Calculated properties

Calculations on an ordered monolayer of the phosphonic acid C4H11O3P (R-PO(OH)2 → RPO3* + H2, R = butyl) on pristine Co(0001) (areal density 3.81 nm⁻², 1-molecule supercell) with BEEF-vdW on rev-vdW-DF2 geometries (remark: not checked against measurements) yield a reaction energy per molecule (from the uncoated surface and the gas, negative if favourable) of -0.64 eV and a work function of the uncoated surface of 5.14 eV. With BEEF-vdW on rescaled rev-vdW-DF2 geometries, we obtain for substitutional Cu at a site 4.6 Å below the W(100) surface (remark: the same calculation in rev-vdW-DF2 missed its lab check on pure metals) a substitution energy (Cu taken from solid Cu, W returned to solid W) of 1.69 eV. Calculations on carbon incorporated on the silicon sublattice adjacent to gallium incorporated on the silicon sublattice in alpha-quartz silica (charge -1, atom: C with 4 O at 1.33 to 1.43 Å, part of the defect) with DFT (r2SCAN) yield a Bader charge of C (ground state) of 2.30 e. With RPBE on rescaled r2SCAN geometries, we obtain for a freestanding 0.62-nm-thick (111)-oriented thin film of cubic copper (space group No. 225) (3-atomic-layer slab, ordered Cl adsorption on the top side at a coverage of 9 × 10¹⁴ atoms/cm², conduction along [10$\bar{1}$] at 300 K) (remark: not checked against measurements; the adsorbed atoms are so close that they probably repel and overlap) a ballistic conductance per width (Fermi level shifted by -0.2 eV) of 7.13 G₀/nm, a ballistic conductance per width (Fermi level shifted by -0.1 eV) of 7.06 G₀/nm, a ballistic conductance per width (Fermi level shifted by +0.1 eV) of 7.67 G₀/nm and a ballistic conductance per width (Fermi level shifted by +0.2 eV) of 7.96 G₀/nm. Calculations on adsorbed CH$_3$I on Ru(0001) with rev-vdW-DF2 (remark: this method missed its lab check) yield an adsorption energy (negative if bound) of -1.30 eV and a formation energy (against CH4(g), HI(g) and H2(g)) of -0.64 eV. Calculations on inward diffusion of N at the Al-terminated RuAl(100) surface (1.4 N atoms/nm², from its most stable site on the surface to that up to 2.15 Å deep) with r2SCAN+rVV10 on rescaled rev-vdW-DF2 geometries (remark: not checked against measurements) yield an overall barrier (without zero-point energy) of 3.10 eV. Calculations on an m-Hf$_{0.5}$Zr$_{0.5}$O$_2$ (001) slab in vacuum (P21/c, 2 cation layers) (alternate-plane Hf/Zr ordering, with in-plane lattice relaxation, areas of the bulk-truncated slab, bare surfaces) with HSE06 on r2SCAN+rVV10 geometries (remark: not checked against measurements; the film left that phase as it relaxed, and what it became depends on the search; the k-mesh can miss a band edge) yield an ionisation energy (mean of both faces) of 9.43 eV, an electron affinity (mean of both faces) of 2.96 eV and a calculated band gap (counting any surface states) of 6.5 eV. With DFT (r2SCAN), we obtain for nitrogen on a lattice site adjacent to an interstitial oxygen atom in diamond cubic silicon (charge -1, C1 symmetry, local vibrational mode: the 4th highest of 4) an isotope shift of the harmonic wavenumber (¹⁸O in place of ¹⁶O at the defect's O) of -3.5 cm-1 and an isotope shift of the harmonic wavenumber (¹⁵N in place of ¹⁴N at the defect's N) of -0.9 cm-1. With r2SCAN + one-dimensional multiphonon theory with HSE06 coupling, we obtain for a missing gallium atom adjacent to an interstitial hydrogen atom in monoclinic IGZO (space group No. 10) (cation-ordered structure, total magnetic moment 1 μB for q = +1 and 0 μB for q = 0) (remark: one charge is never the lowest (negative U); the spin is unsure; from an extrapolated curve; other routes probably dominate; such values missed their lab check badly, and real capture can be far faster) a direct multiphonon capture cross-section at 300 K (electron capture at charge +1) of 5.7e-18 cm². Calculations on the reaction Hf(CH3NCH2)(N(CH3)2)* → Hf(N(CH3)2)* + CH3NCH2* on Si-terminated HfSi(210) (axes b < c < a) with RPBE//rev-vdW-DF2 (remark: the top lies below the separated reactants or products) yield an activation barrier from the adsorbed reactant of 1.42 eV. With r2SCAN+rVV10, we obtain for Ir_3 cluster on the clean W-terminated WC(0001) surface (most stable flat-lying geometry) a shortest Ir-Ir distance within the cluster of 2.74 Å, a shortest distance to a surface W atom of 2.43 Å, a net Bader charge on the cluster of -2.30 e, a net Hirshfeld spin moment on the cluster of 0.0 μB and an adhesion energy against the free cluster frozen in this shape (positive if bound) of 17.40 eV. With ωB97M-V//ωB97X-D3(BJ), we obtain for the gas-phase dissociation IrMe(CO)2⁺ → Ir(CO)2 + CH3⁺ (remark: not checked against measurements) a dissociation energy at 0 K of 4.09 eV. With transition-state theory on r2SCAN+rVV10, we obtain for the reaction Si-CH3 + H2O → Si-OH + CH4 of one molecule with one Si-CH3 bond in amorphous Si$_{40}$C$_{44}$H$_{60}$ (SiC:H, [H] = 42 at.%) (single typical site, bond length 1.88 Å, first shell of target Si: 4 C, of leaving C: 3 H and 1 Si, angles to the bond at C: 106°, 108°, 120°) (remark: not checked against measurements; the glass is a bond-switching model; no tunnelling or back reaction) a log10 of the prefactor in s⁻¹ (including the zero-point term, 900 °C) of 12.9. With r2SCAN + defect scattering theory, we obtain for titanium incorporated on the niobium sublattice in tetragonal niobium trialuminide (space group No. 139) (Strukturbericht D0_22) (remark: not checked against measurements; only the initial slope, as a whole at.% may add far less; may not be converged with the cell's size) a residual resistivity in the dilute limit (averaged over directions) of 90.3 μΩ cm per at.%, a residual resistivity in the dilute limit (along a) of 56.9 μΩ cm per at.% and a residual resistivity in the dilute limit (along c) of 157 μΩ cm per at.%. With r2SCAN + transition-state theory with r2SCAN vibrations, we obtain for the vanadium self-interstitial in hexagonal vanadium disilicide (space group No. 180) (remark: this method missed its lab check on diffusion in compounds) a log10 of the defect's own diffusion coefficient in cm²/s at 300 °C (along c) of -12.6. Calculations on the gas-phase electron-impact dissociative ionization SeCl$_3$ + e⁻ → Cl⁺ + SeCl$_2$ + 2e⁻ with CCSD(T)//ωB97X-D3(BJ) (remark: not checked against measurements) yield a thermochemical threshold energy at 0 K of 13.85 eV. With DFT (PBEsol), we obtain for Re on Al's site in NiAl (space group Pm-3m) (remark: it's magnetic in only some functionals) a local magnetic moment of the Re defect atom along the cell's of 0.00 μB. Calculations on an In atom (bonded to 5 O; 3.59 Å from the defect) at an O vacancy holding one H (charge +1; as H on metal; the missing O was bonded to 1 In and 2 Zn; nearest metals In at 1.8 Å, Zn at 2.1 Å, Zn at 2.7 Å, In at 3.6 Å and In at 3.6 Å) in In-Zn-O in the amorphous phase (In:Zn at. ratio 5:1) with HSE06 on r2SCAN geometries (remark: such values missed their lab check, which had only other elements; a learned potential made the glass) yield a quadrupole coupling C_Q of ¹¹⁵In of 170 MHz. With harmonic transition-state theory on RPBE//rev-vdW-DF2, we obtain for the reaction CH3CC* → CH2CC* + H* on Al-terminated Al3Ti(110) a log10 of the forward rate constant in s⁻¹ (200 °C) of 0.7, a log10 of the forward rate constant in s⁻¹ (300 °C) of 2.8, a log10 of the forward rate constant in s⁻¹ (400 °C) of 4.3 and a log10 of the backward rate constant in s⁻¹ (300 °C, per site at unit coverages) of 5.3. With rev-vdW-DF2//r2SCAN+rVV10, we obtain for the reaction O-H* + Hf(OtBu)4 → O-Hf(OtBu)3* + tBuOH (Hf(OtBu)4 = tetrakis(tert-butoxo)hafnium) at a full inhibitor layer of bis(dimethylamino)dimethylsilane (bound by SiMe2(NMe2)2 + H* → SiC4H12N* + C2H7N; 1.7 per nm²), less one molecule per cell, on amorphous HfO2 with 6.7 OH per nm² (1.19 nm² cell) (remark: not checked against measurements; crowded by its periodic images; one patch of a glass that a learned potential made) an activation barrier (from the adsorbed state) of 0.58 eV. With ωB97X-D3(BJ), we obtain for gaseous Ni(CO)2(PH3)⁺ (doublet, cation of: dicarbonyl(phosphine)nickel) a Hirshfeld charge on the Ni atom of 0.19 e, a least positive Hirshfeld charge on one carbonyl ligand of 0.19 e, a most positive Hirshfeld charge on one carbonyl ligand of 0.22 e, a Hirshfeld charge on the phosphine ligand of 0.41 e, a Hirshfeld spin population on the Ni atom of 0.91 and a lowest Hirshfeld spin population on one carbonyl ligand of 0.02. Calculations on O on As's site next to a vacancy of Ga in zinc-blende GaAs (space group F-43m) (charge -2, atom: As with 3 Ga at 2.41 to 2.42 Å, 2.2 Å from the defect) with DFT (r2SCAN) yield a Bader charge of As (ground state) of -0.53 e and a change in the Bader charge of As (from the perfect crystal) of 0.14 e. With DFT (r2SCAN), we obtain for HfO$_2$:In (Pca2₁, 12.5% cation-site substitution, 3.12% of O sites vacant for charge balance) (fully relaxed Hf$_{28}$In$_4$O$_{62}$ supercell, one special quasi-random structure) a mean static permittivity (at fixed strain) of 21.5, a static permittivity along the long axis a (at fixed strain) of 19.0, a static permittivity along b (at fixed strain) of 21.7 and a static permittivity along the polar axis c (at fixed strain) of 23.8. Calculations on a surface Ti atom (bonded to 7 Si, and to F of the adsorbate; 0.2 Å above the adsorbate-free surface's top heavy atom; one of 2 alike) beside reacted XeF2 (split into Xe (on Ti) and 2 × F (on Ti)) on bare (001) surface of C54-TiSi$_2$ (at a coverage of 0.64/nm²) with r2SCAN ΔSCF on r2SCAN+rVV10 geometries (remark: its lab check passed, but had no case like this; the thin slab distorts; the surface is metastable, as it has a lower form; other products may be lower) yield a core-level Ti 2p3/2 binding-energy shift (relative to the substrate's own line) of 1.13 eV, an initial-state part of the Ti 2p3/2 shift (relative to the substrate's own line) of 1.34 eV and a final-state (screening) part of the Ti 2p3/2 shift (relative to the substrate's own line) of -0.21 eV. Calculations on an O atom (bonded to 1 In and 2 Ga at 1.84 to 2.24 Å) in amorphous InGaZnO_x (In/Ga/Zn molar ratio 2/2/1) (sample 8, generated by quenching, no defect introduced) with r2SCAN with semicore states (remark: such values missed their lab check; a learned potential made the glass) yield a quadrupole coupling C_Q of ¹⁷O of -4.74 MHz. Calculations on monoclinic Ge$_3$I$_5$La$_6$ (space group No. 12) (crystal structure from r²SCAN, cell edges b, c, a in order of increasing length) with r2SCAN+SOC + Boltzmann transport with a constant mean free path (remark: not checked against measurements; without dispersion, so weakly bound layers or chains may lie too far apart) yield a transverse orbital magnetoresistance Δρ/ρ (averaged over three axes, with field times mean free path at 100 T nm) of 2.8 %, a transverse orbital magnetoresistance Δρ/ρ (averaged over three axes, with field times mean free path at 1000 T nm) of 75 %, a longitudinal orbital magnetoresistance Δρ/ρ (averaged over three axes, with field times mean free path at 100 T nm) of 0.94 % and a longitudinal orbital magnetoresistance Δρ/ρ (averaged over three axes, with field times mean free path at 1000 T nm) of 13 %. Calculations on cleavage of iodine from surface-bound SiF$_3$I, with SiF$_3$ and I both staying adsorbed, on tetragonal WSi$_2$(112) terminated by silicon with rev-vdW-DF2 (remark: this method missed its lab check) yield an activation barrier from the adsorbed reactant of 0.28 eV and an energy of the transition state relative to the gas-phase reactant of -0.10 eV. With transition-state theory on r2SCAN-D4//PBE0-D3(BJ), we obtain for the gas-phase reaction Zr(NMe2)4 + H2S → Zr(NMe2)3(SH) + HNMe2 (remark: not checked against measurements; the reactants first form a complex; the barrier from the reactants' complex may be much higher) a log10 of the rate per molecule in s⁻¹ under 100 Pa of the co-reactant (200 °C) of 3.4, a log10 of the rate per molecule in s⁻¹ under 100 Pa of the co-reactant (300 °C) of 3.2 and a log10 of the rate per molecule in s⁻¹ under 100 Pa of the co-reactant (400 °C) of 3.1. Calculations on a single gas-phase pair of neutral Ir and Pt atoms (most stable electronic state found, E = 0 for the dissociated atoms) with scalar-relativistic r2SCAN (remark: not checked against measurements) yield an interaction energy (0.45 Å apart) of 7868.7 eV, an interaction energy (0.5 Å apart) of 5479.9 eV, an interaction energy (0.6 Å apart) of 2804.7 eV, an interaction energy (0.7 Å apart) of 1549.7 eV, an interaction energy (0.8 Å apart) of 891.5 eV and an interaction energy (0.9 Å apart) of 526.5 eV. Calculations on the gas-phase dissociative electron attachment e⁻ + BiPh3 → BiPh2 + Ph⁻ with ωB97M-V//ωB97X-D3(BJ) (remark: not checked against measurements) yield a thermochemical threshold energy at 0 K of 1.56 eV. Calculations on cubic Li$_3$Pd (space group No. 225) (structure optimized with r2SCAN) with r2SCAN+SOC yield a ballistic conductance per area (across the (001) plane) of 0.590 ×10¹⁵ S/m², a ballistic conductance per area (across the (110) plane) of 0.543 ×10¹⁵ S/m² and a ballistic conductance per area (across the (111) plane) of 0.581 ×10¹⁵ S/m². Calculations on the reaction Hf* + 4 F* + 4 Si(CH3)3(OCH3)(g) → Hf vacancy + Hf(OCH3)4(g) + 4 SiF(CH3)3(g) at a top Hf atom (originally bonded to 6 F) on HfF$_4$ (100) (simulation cell with a 1.52 nm² cross-section parallel to the surface) with ωB97M-V//r2SCAN+rVV10 (remark: r2SCAN+rVV10 missed its lab check on which materials etch) yield an overall reaction energy per atom removed of 3.40 eV.